Simulation summary

HSE06 predicts that NaInSi2O6 in C2/c has a magnetic moment of 0.00 μB/atom. r2SCAN+rVV10 gives alpha-Bi₂Te₃ (temperature: 300, grain: 20) a lattice thermal conductivity along c at 300 K by the Boltzmann equation in r2SCAN of 0.75 W/(m K). When Bi2Te3 (R-3m) is measured, the thermal conductivity is 0.007 W/(cm K) (along c, 298 K).